Compound & Symmetry & Case & Theory & ΔE_sub [eV] \\
\hline
ordered Ga0.75Al0.25N & Pmm2 & Si substitutional on N (Si_N) (next to 1 Al and 3 Ga), sublattice concentration 1/16 & MACE-MPA-0+D3(BJ) (machine-learned potential) & 5.24 \\